First-principles data

r2SCAN meta-GGA run on monoclinic CuInGeO4 (Cc), germanium-site chromium, 1 out of 4 finished: net spin magnetization integrated over the cell = 2 μ_B
HSE06 hybrid DFT run on monoclinic SrAu3Si2(100) surface (C2/m), film 21.9 angstroms in thickness finished: calculated VBM–CBM gap = 0.00 eV
r2SCAN+rVV10 run on tetragonal Ti2NiAl (P4/mmm) finished: density of states N(E) averaged over approximately EF ± 0.4 eV = 1.016 states/eV per atom
DFT (PBEsol) run on trigonal Zn3RuOs2F18 (P3) finished: formation enthalpy = -1.83 eV per atom
HSE06 hybrid DFT run on tetragonal SrTaNO2 (P4mm), neutral tantalum vacancy, cell size N_atoms = 30 (remark: doubtful) finished: net spin magnetization integrated over the cell = 1 μ_B
optB86b-vdW run on SrMgPdGe2 (I-4m2) finished: density of states N(E) averaged over approximately EF ± 0.2 eV = 0.340 states/eV per atom
r2SCAN meta-GGA run on Zr2Sn (P63/mmc) finished: volume per atom = 22.1 Å³/atom
HISS+SOC run on TlCdSb, (010)-cut slab, thickness ≈ 10 Å, In substituted for the outermost Tl finished: calculated VBM–CBM gap = 0.34 eV
rVV10 run on monoclinic Hf3Zr2S2Se8 (Cm), 2D form, 2L finished: cleaving energy = 0.41 J/m^2
HSE06 hybrid DFT run on orthorhombic CuNiSbS3(010) surface (P2_12_12_1), film 11.1 angstroms in thickness finished: avg. NN distance rNN = 2.255 Å, z_max − z_min of the slab's atomic positions = 9.550 Å, shortest nearest-neighbor distance = 2.117 Å
HSE12+SOC run on orthorhombic YNbN2O (Pmc2_1) finished: bulk modulus K = 184 GPa
r2SCAN+SOC run on orthorhombic ScCuSnS3(110) surface (Cmc2_1), film 10.8 angstroms in thickness (remark: doubtful: it includes the strain energy of another functional's geometry) finished: surface formation energy = 0.43 J/m^2